DFT results

## Al(Me-AMD)(C<sub>2</sub>H<sub>5</sub>)<sub>2</sub> adsorbed on Al/Ru-terminated RuAl(110), Me-amd: N,N'-dimethylacetamidinate
rev-vdW-DF2 results
Al–H bond length in the adsorbate: 2.02 Å
longest intra-adsorbate C-C bond length: 1.53 Å
maximum C–N bond distance in the adsorbate: 1.48 Å
Al–N bond length in the adsorbate: 2.05 Å